Simulation summary

## MgZnO2 (Pmc21), Cd on Mg's site, an ordered alloy
DD-RSH-CAM results
shortest Cd–O separation, defect charge +1: 2.09 Å
Δr(Cd) from the lattice site, q = +1: 0.21 Å
shortest Cd–O separation, defect charge 0: 2.15 Å
Δr(Cd) from the lattice site, q = 0: 0.00 Å

## HfZrO4 (Cmmm), Cd on Zr's site
HSE06 results
remark: this charge state isn't settled
shortest Cd–O separation, defect charge +2: 2.11 Å
Δr(Cd) from the lattice site, q = +2: 0.25 Å
shortest Cd–O separation, defect charge +1: 2.08 Å
Δr(Cd) from the lattice site, q = +1: 0.45 Å
shortest Cd–O separation, defect charge -2: 2.21 Å
Δr(Cd) from the lattice site, q = -2: 0.01 Å